compound	space group	theory	remark	net magnetic moment [μB/atom]
CsLaTe2	C2/m, no. 12	r2SCAN+rVV10	-	0.00
Ni2Rh3Pt3	Im-3m, no. 229	DFT-r2SCAN	-	0.50
scheelite-type ScVO4	I41/a	r2SCAN+rVV10	-	0.00
Mg7Zn8Os(CO3)16	R-3	DFT-r2SCAN	-	0.00
AuTaO2F2	Cmmm	DFT-r2SCAN	-	0.00
La3ScO6	R-3	DFT-HSE06	-	0.00
Cu16B15PSe16S16	P1, no. 1	r2SCANh	-	0.00
CuPN2	I-42d, no. 122	DFT-HSE06	-	0.00
Yb2GeS4	Pnma, no. 62	r2SCAN+rVV10	the magnetic order is undecided	0.00
Rb8WP4	Fd-3m, no. 227	r2SCAN+rVV10	-	0.00
LiBaZnInF6	F-43m, no. 216	DFT-r2SCAN	-	0.00
Ba2YInO3	P4/nmm, no. 129	DFT-r2SCAN	-	0.00
NiIr3Zn4	Im-3m	revTPSS	-	0.00
Os3AlSi2	P-3m1, no. 164	DFT-r2SCAN	-	0.00
Rb3MgAu10	P2/m	DFT-r2SCAN	-	0.00
LiMg2InS4	P4/mmm, no. 123	DFT-r2SCAN	-	0.00